Calculated properties

When NbPd₂ [Immm] is calculated with DFT (LDA), the cell volume per atom is 14.9 Å³/atom. When Rh2NiGe [P4/mmm] is calculated with DFT-PBEsol, the cell volume per atom is 12.8 Å³/atom. When Ge3ScGaTe6 [R3m] is calculated with rVV10, the cell volume per atom is 29.6 Å³/atom. We ran DFT-HSE06 on Zr₅Hg [P4/mmm] and found that its cell volume per atom is 22.8 Å³/atom.